[r2SCAN+U shifted to the HSE06 gap] Ta2VO6 in C2/m: theoretical onset energy in excess of the band gap Eg = 0.25 eV, optical absorption edge at 10 μm⁻¹ (direct transitions only) = 3.14 eV, 589 nm absorption coefficient due to k-conserving transitions = 0.00 per μm, maximum theoretical PV efficiency for a 0.5-micrometer-thick absorber (direct absorption only) = 6.8 %
[r2SCAN shifted to the HSE06 gap + SOC] KTl2TaSe4 in I-42m: theoretical onset energy in excess of the band gap Eg = 0.22 eV, optical absorption edge at 10 μm⁻¹ (direct transitions only) = 3.07 eV, 589 nm absorption coefficient due to k-conserving transitions = 0.00 per μm, maximum theoretical PV efficiency for a 0.5-micrometer-thick absorber (direct absorption only) = 7.1 %
[r2SCAN shifted to the HSE06 gap + SOC] Cs2YbCl4 in I4/mmm: theoretical onset energy in excess of the band gap Eg = 0.28 eV, optical absorption edge at 10 μm⁻¹ (direct transitions only) = 3.50 eV, 589 nm absorption coefficient due to k-conserving transitions = 0.00 per μm, maximum theoretical PV efficiency for a 0.5-micrometer-thick absorber (direct absorption only) = 10.6 %
[r2SCAN+rVV10 shifted to the HSE06 gap] Rb4HoTm3Se8 in R-3m (remark: 4f levels left out): theoretical onset energy in excess of the band gap Eg = 0.83 eV, optical absorption edge at 10 μm⁻¹ (direct transitions only) = 3.64 eV, 589 nm absorption coefficient due to k-conserving transitions = 0.00 per μm, maximum theoretical PV efficiency for a 0.5-micrometer-thick absorber (direct absorption only) = 0.8 %